Calculated properties

1. rubidium pentasulfide (space group P2₁2₁2₁, orthorhombic): r²SCAN+rVV10 density 2.83 g/cm³, energy above competing phases -17 meV/atom, cohesive energy 3.18 eV/atom [experimental value: density 2.62 g/cm³ (288 K)]
2. Zn₈RuTa₇O₂₈ (space group P1, triclinic): r2SCAN meta-GGA density 7.14 g/cm³, energy above competing phases 9 meV/atom, cohesive energy 5.90 eV/atom
3. AgCuAl₂O₄ (space group P6̄m2, hexagonal): r2SCAN meta-GGA density 5.74 g/cm³, energy above competing phases 27 meV/atom, cohesive energy 5.40 eV/atom
4. Fe₄CoIn₂ (space group R3̄m, rhombohedral): r2SCAN meta-GGA density 8.62 g/cm³, energy above competing phases 195 meV/atom, cohesive energy 3.91 eV/atom, states at Fermi level 0.62 per eV per atom
5. Fe₂Al₂Se₅ (space group P3̄m1, trigonal): r²SCAN+rVV10 density 4.71 g/cm³, energy above competing phases 82 meV/atom, cohesive energy 4.07 eV/atom
6. Ge5Se7 (space group C2/m): r²SCAN+rVV10 density 5.47 g/cm³, energy above competing phases 100 meV/atom, cohesive energy 3.44 eV/atom, states at Fermi level 0.26 per eV per atom
7. AuIn24As7Se24 (space group P1): r²SCAN+rVV10 density 5.46 g/cm³, energy above competing phases 48 meV/atom, cohesive energy 3.28 eV/atom
8. Sr₂Cu₂CoO₂S₂ (space group I4/mmm, tetragonal): r²SCAN+rVV10 density 5.51 g/cm³, energy above competing phases 53 meV/atom, cohesive energy 4.81 eV/atom
9. TiMnAs (space group P6̄2m, hexagonal): r²SCAN+rVV10 density 6.78 g/cm³, energy above competing phases 25 meV/atom, cohesive energy 4.58 eV/atom, states at Fermi level 0.52 per eV per atom
10. Cu₅Au₅Al₂ (space group C2/m, monoclinic): r2SCAN meta-GGA density 12.93 g/cm³, energy above competing phases 12 meV/atom, cohesive energy 3.81 eV/atom, states at Fermi level 0.30 per eV per atom
11. Y₄Ni₂C₅ (space group Pmm2, orthorhombic): r2SCAN meta-GGA density 5.67 g/cm³, energy above competing phases -1 meV/atom, cohesive energy 6.28 eV/atom, states at Fermi level 0.24 per eV per atom
12. LiNO2·H2O (space group P21/c): r²SCAN+D4 density 1.69 g/cm³, energy above competing phases 75 meV/atom [experimental value: LiNO2(H2O) (phase not stated): density 1.615 g/cm³ (273 K)]
13. ScNiSn (space group P-62m): r²SCAN+rVV10 density 7.09 g/cm³, energy above competing phases -9 meV/atom, cohesive energy 4.87 eV/atom, states at Fermi level 0.28 per eV per atom
14. NaNi16Pd16Si32 (space group Cm), no spin: r2SCAN meta-GGA density 6.72 g/cm³, cohesive energy 4.87 eV/atom, states at Fermi level 0.26 per eV per atom
15. TmCoC2 (space group Amm2): r2SCAN meta-GGA density 9.17 g/cm³, energy above competing phases -63 meV/atom, states at Fermi level 0.36 per eV per atom
16. Ag2MgGeS4 (space group I-4): r²SCAN+rVV10 density 4.15 g/cm³, energy above competing phases 18 meV/atom, cohesive energy 3.70 eV/atom
17. Nd₂Zn₁₅Ge₂ (space group R3̄m, rhombohedral): r2SCAN meta-GGA density 7.57 g/cm³, energy above competing phases 74 meV/atom, states at Fermi level 0.23 per eV per atom
18. SmAuCd (space group P6̄2m, hexagonal): r2SCAN meta-GGA density 10.88 g/cm³, energy above competing phases -42 meV/atom, states at Fermi level 0.74 per eV per atom
19. La₂InSi₂ (space group Pbam, orthorhombic): r2SCAN meta-GGA density 5.81 g/cm³, energy above competing phases -20 meV/atom, cohesive energy 4.69 eV/atom, states at Fermi level 0.36 per eV per atom
20. orthorhombic lanthanum gallate (space group Pnma, orthorhombic): r2SCAN meta-GGA density 7.21 g/cm³, energy above competing phases -16 meV/atom, cohesive energy 6.02 eV/atom [experimental value: density 7.208 g/cm³ (perovskite, from unit-cell volume)]
21. monoclinic aluminum niobate: r2SCAN meta-GGA density 4.33 g/cm³, energy above competing phases -27 meV/atom, cohesive energy 6.66 eV/atom
22. 4H-barium manganite (space group P6₃/mmc, hexagonal): r2SCAN meta-GGA density 6.31 g/cm³, energy above competing phases 13 meV/atom, cohesive energy 5.36 eV/atom [experimental value: BaMnO3 (β, hexagonal, P63/mmc): density 6.07 g/cm³ (pycnometry)]
23. HfIr₂ (space group I4₁/amd, tetragonal): r2SCAN meta-GGA density 19.52 g/cm³, energy above competing phases -7 meV/atom, cohesive energy 7.79 eV/atom, states at Fermi level 0.54 per eV per atom
24. YHfN₂ (space group I4₁/amd, tetragonal): r2SCAN meta-GGA density 9.50 g/cm³, energy above competing phases 68 meV/atom, cohesive energy 6.93 eV/atom, states at Fermi level 0.22 per eV per atom